First-principles data

| Crystal | Symmetry | Theory | Remark | Result |
|---|---|---|---|---|
| LaMoN3 | No. 15 | HSE06 hybrid DFT | - | theoretical direct band gap 3.11 eV; theoretical energy gap including spin-orbit interaction 3.09 eV |
| Dy6MoO12 | No. 148 | HSE06 hybrid DFT | 4f levels left out | theoretical direct band gap 3.80 eV |